First-principles data

r2SCAN+rVV10 shifted to the HSE06 gap run on KNaGa2Br8 in R-3 finished: long-wavelength refractive index = 1.80, ε∞ = 3.25, RI at 589 nm = 1.84, birefringence in the long-wavelength limit = 0.017, birefringence (λ = 589 nm) = 0.019, Vd = 30